Computed values

Formula, Symmetry, System, Theory, Remark, Result
"ZrO2(-111) (monoclinic, hydroxylated, bridging OH at 4.5 nm⁻²)", -, "N atom (in C12H29N3Ta; bonded to 2 C and Ta; N-C 1.47 to 1.48 Å, N-Ta 2.03 Å) of the adsorbed product of the step O-H* + Ta(NtBu)(NEt2)3 → O-Ta(NtBu)(NEt2)2* + HNEt2, adsorbed at a surface density of 0.75 × 10¹⁴ per cm²", r²SCAN ΔSCF on r²SCAN+rVV10 geometries, "its lab check passed, but had no case like this; the product may have lower forms", BE(N 1s) relative to E_vac of the surface prior to adsorption (single-line experimental calibration) 402.61 eV
gaseous FeO(OH), -, name: hydroxooxoiron, G0W0@ωB97X-D3(BJ)//ωB97X-D3(BJ), not checked against measurements; a ground state's spin is unsure, "EB of occupied level 1 (numbered from the HOMO, degenerate levels grouped) 10.6 eV; EB of occupied level 2 (numbered from the HOMO, degenerate levels grouped) 10.8 eV; EB of occupied level 3 (numbered from the HOMO, degenerate levels grouped) 10.9 eV; EB of occupied level 4 (numbered from the HOMO, degenerate levels grouped) 11.1 eV; EB of occupied level 5 (numbered from the HOMO, degenerate levels grouped) 11.4 eV; EB of occupied level 6 (numbered from the HOMO, degenerate levels grouped) 12.0 eV"
"self-diffusion along the symmetric tilt grain boundary of hcp Ru (boundary plane (10-13), tilt axis [1-210])", -, -, RPBE, the same calculation in r2SCAN missed its lab check, "total activation energy for diffusion along [1-210] 2.74 eV; total activation energy for diffusion along [30-3-2] 4.31 eV; activation energy difference relative to bulk diffusion, along the easiest direction -2.16 eV"
the aqueous oxidation of the Si-Sb bond of SiH2(OH)-SbH2 (a cluster model of antimony-doped silicon) by H2O2 with F⁻, -, "3 further explicit waters, etchant at 1 mol/L, its parts already together, multistep oxidation", ωB97M-V/SMD//B3LYP-D4, this method missed its lab check, "electronic energy of TS1 (Si–O bond formation and H transfer) relative to the separated reactants 6.1 kJ/mol; electronic energy of INT1 (adduct) relative to the isolated reactants -5.2 kJ/mol; E_elec rel. to isolated reactants (2nd intermediate, bond broken, new group on centre) -19.7 kJ/mol; electronic energy of the third transition state relative to the separated reactants (Sb-O forms, O-O breaks and 3 H transfers) 29.0 kJ/mol; electronic energy of the post-reactive complex measured from the reactants at infinite separation -465.3 kJ/mol"
m-hafnium(IV) oxide, -, "complex formed by barium at the hafnium position and barium at the hafnium position, charge -1, spin 1/2, about C1 symmetry, nucleus: Ba with 9 O at 2.35 to 3.32 Å, part of the defect, 2.57 Å from the atom with the most spin", DD-PBE0 on HSE06 geometries, this charge is never the stable one; the isotropic part lacks core polarization, isotropic ¹³⁷Ba hyperfine coupling a -9.20 MHz; anisotropic ¹³⁷Ba hyperfine parameter b (A∥ = a + 2b) 0.19 MHz
HfZrO4, Pc, "Al on Zr's site next to Al on Zr's site, polar orthorhombic phase, Hf and Zr in alternate (001) planes, charge -1, spin 1/2, about C1 symmetry, nucleus: Hf with 7 O at 2.03 to 2.32 Å, 2.21 Å from the atom with the most spin", PBEsol on HSE06 geometries, this charge is never the stable one, atomic spin population (Voronoi partitioning) -0.005 electrons
4H-carborundum, P63mc, "complex formed by nitrogen at the carbon position and sulfur at the carbon position, lowest-energy configuration for each charge state", hybrid DFT (HSE06), not checked against measurements, "CTL (+1/0) referenced to the valence band edge, cell volume changed hydrostatically by -1.5% 3.032 eV; CTL (+1/0) referenced to the valence band edge, cell volume changed hydrostatically by +1.5% 3.002 eV; CTL (+1/0) referenced to the valence band edge, -2% in-plane biaxial strain on (001) 2.944 eV; CTL (+1/0) referenced to the valence band edge, +2% in-plane biaxial strain on (001) 2.902 eV; (+1/0) charge transition level above the VBM at -1% strain under uniaxial stress along [100], most favorable defect orientation 2.951 eV; (+1/0) charge transition level above the VBM at +1% strain under uniaxial stress along [100], most favorable defect orientation 2.991 eV"
normal-density amorphous SiO2 generated by bond switching, -, "reaction Si-O + H2 → Si-H + H-O of one molecule with one Si-O bond, scissile bond of 1.64 Å chosen to give a low-energy product, attacked Si center 4-fold coordinated by O, departing O 2-fold by Si with a bond angle of 143°", r²SCAN+rVV10, this method missed its lab check on reaction energies; the glass is a bond-switching model, "energy change on reaction, starting from the free gas and the gas-free glass (negative when favoured) 0.23 eV"
"free-standing ZrO2 slab (parent phase: polar orthorhombic Pca21, orientation: (010), cation layers: 6)", -, "polarization along c, 2×1 supercell, unpassivated, 1 Ge on Zr sites per 54 Å², in the surface cation layer", one-shot HSE06 on r²SCAN+rVV10 orbitals and geometries, the same calculation in r2SCAN+rVV10 missed its lab check, "Ge segregation energy relative to the film centre, negative when favourable -0.655 eV per Ge"
an O vacancy near the interface of amorphous HfO2 on amorphous SiO2 (model 2), -, "1.2 Å into the amorphous SiO2 from interface 1, total charge 0, reaction: Si-Si + H2 → Si-H + H-Si", HSE06 + transition-state theory with a kT/h prefactor, one path at one site in one model; an end point may not be fully relaxed; may include a change elsewhere in the stack; not checked against measurements, log10 of the zero-point-energy-corrected forward reaction frequency in Hz (s⁻¹) at 125 °C -19.9; log10 of the zero-point-energy-corrected forward reaction frequency in Hz (s⁻¹) at 400 °C -6.3
a-In-Ga-O (cation ratio In:Ga = 1:5), -, "O atom (neighbours Ga at 1.93 Å (which has 5 O), Ga at 1.96 Å (4 O), In at 2.10 Å (6 O), In at 2.28 Å (6 O); 3.58 Å from the defect) at an O vacancy (charge +2; the missing O was bonded to 3 Ga; nearest metals Ga at 1.6 Å, Ga at 2.4 Å, Ga at 3.1 Å, In at 3.3 Å and Ga at 3.6 Å)", LAK with a full core hole on r²SCAN geometries, such values missed their lab check; a learned potential made the glass; includes a lasting rearrangement of the glass, defect-induced shift of the same atom's O K-edge onset 0.03 eV; O K-edge absorption centroid shift relative to the same atom without the defect -0.17 eV
low-density amorphous InGaZnO4 (5.24 g/cm³) with an O vacancy, -, independent structural model 2 with 168 atoms, DD-PBE0 + transition-state theory with r²SCAN prefactors, a learned potential made the glass; not checked against measurements, "log10 D (cm²/s) at 100 °C, EF at the CBM, with trapping in charge state 0 -36.8; log10 D (cm²/s) at 200 °C, EF at the CBM, with trapping in charge state 0 -29.3"
Gd-doped tetragonal (P42/nmc) HfO2 with Gd on 6.25% of cation sites and compensating vacancies on 1.56% of O sites, -, "film constrained in plane to the (001) net of the polar phase, biaxially strained by +2%, own lowest-energy orientation, alloy modeled by one Hf30Gd2O63 SQS", r²SCAN+rVV10, "the tetragonal cell is distorted, and is tetragonal only on average", average length of bonds to Gd 2.359 Å
clean anatase-TiO2(101) slab, -, "C atom (bonded to H, O and 2 C) of intact adsorbed AlMe2(OiPr), adsorbed at a surface density of 0.86 × 10¹⁴ per cm²", r²SCAN ΔSCF on r²SCAN+rVV10 geometries, "its lab check passed, but had no case like this", BE(C 1s) relative to E_vac of the surface prior to adsorption (single-line experimental calibration) 291.55 eV
Mg3CdTe4, P-43m, "Pd on Cd's site, an ordered alloy", r²SCAN+rVV10 with HSE06 band edges, "spin-orbit coupling matters here, and is left out; less sure for a partly filled d or f shell; the host's gap may be too narrow", trap level Et − Ev (+1/0) 0.55 eV; trap depth Ec − Et (+1/0) 2.20 eV; trap level Et − Ev (0/-1) 1.43 eV; trap depth Ec − Et (0/-1) 1.33 eV; trap level Et − Ev (-1/-2) 2.41 eV; trap depth Ec − Et (-1/-2) 0.34 eV
gas-phase conversion of PtF6 to Pt(CH3O)F5 via protonolysis by CH3OH with release of HF, -, -, ωB97X-D3(BJ), -, "transition-state entropy at 298 K and 1 bar relative to the separated reactants, triplet path, step 1 of 2 -94.3 J/(mol K); ΔZPE‡ of step 1 of 2, triplet, vs. separated reactants -12.1 kJ/mol"
"NO adsorbed on bare θ-TaN(0001), ending in Ta", -, "coverage 1.12 per nm², reacted: split into N (on Ta) and O (on Ta), 1 N-O bond opened", vdW-DF2, "the same calculation in r2SCAN+rVV10 missed its lab check; the surface is metastable, as it has a lower form; other products may be lower", E_ads for reactive adsorption from the gas phase (negative if exothermic) -8.76 eV
a-In-Zn-O (cation ratio In:Zn = 1:5), -, "In atom (bonded to 5 O; to 6 O without the defect; 2.47 Å from the defect) at an O vacancy (charge 0; the missing O was bonded to 2 In and 2 Zn; nearest metals In at 1.5 Å, Zn at 2.0 Å, In at 2.5 Å, Zn at 2.5 Å and Zn at 3.3 Å)", LAK on r²SCAN geometries, "such values missed their lab check, which had only other elements; a learned potential made the glass; includes a lasting rearrangement of the glass", ¹¹⁵In quadrupole coupling C_Q (eQV_zz/h) -205 MHz
AlCl2F(ads) → AlClF(ads) + Cl(ads) on Al-terminated D023-ZrAl3(110), -, -, r²SCAN+rVV10//rev-vdW-DF2, this method puts whole depositions too far uphill, ΔEr (each adsorbed species calculated separately) 0.11 eV
diamond cubic Si, Fd-3m, "Pt on Si's site next to Se on Si's site, net spin 1 μB at charge +1 and 2 μB at charge 0", DD-r²SCAN + one-dimensional multiphonon theory with HSE06 coupling, "the spin is unsure; from an extrapolated curve; other routes probably dominate; such values missed their lab check badly, and real capture can be far faster", "σn (direct multiphonon, 300 K, q = +1) 1.5e-17 cm²; direct multiphonon hole capture cross-section at 300 K, charge state 0 2.2e-21 cm²"
MgO, Fm-3m, "F on O's site next to a vacancy of Mg, charge +2, spin 3/2, about C2v symmetry, nucleus: O with 6 Mg at 2.08 to 2.14 Å, 5.12 Å from the atom with the most spin, mean of 2 alike", PBEsol on HSE06 geometries, "HSE06, which gave the structure, may spread the hole too far", isotropic ¹⁷O hyperfine constant A_iso -0.38 MHz; anisotropic ¹⁷O hyperfine coupling constant b (A∥ = a + 2b) -1.88 MHz; electric quadrupole interaction constant eQV_zz/h of O-17 -0.64 MHz; atomic spin population (Voronoi partitioning) 0.044 electrons
amorphous In2O3 (a-In2O3), -, "O atom (neighbours In at 2.11 Å (which has 5 O), In at 2.19 Å (6 O), In at 2.31 Å (6 O), In at 2.34 Å (6 O), In at 2.62 Å (6 O); 2.44 Å from the defect) at an O vacancy (charge +2; the missing O was bonded to 3 In; nearest metals In at 2.2 Å, In at 2.3 Å, In at 2.4 Å, In at 3.1 Å and In at 3.2 Å)", r²SCAN with a full core hole, such values missed their lab check; a learned potential made the glass, defect-induced shift of the same atom's O K-edge onset -0.01 eV; O K-edge absorption centroid shift relative to the same atom without the defect -0.26 eV
reaction Cu(CH3)* + H* → Cu* + CH4* on Al/Cu-terminated η2-CuAl(001) (axes b < c < a), -, -, RPBE//rev-vdW-DF2, a lower minimum lies just before the saddle, Ea relative to separately adsorbed reactants 1.01 eV
Ge at the Σ13 (320)[001] symmetric tilt grain boundary in fcc Cu, -, one solute atom per 0.69 nm², DFT (PBEsol), only its sign in r2SCAN was checked against measurements, "change in ideal work of separation per segregant atom, Rice-Wang thermodynamic model, segregant remaining at its as-fractured site (negative if embrittling) -0.58 eV"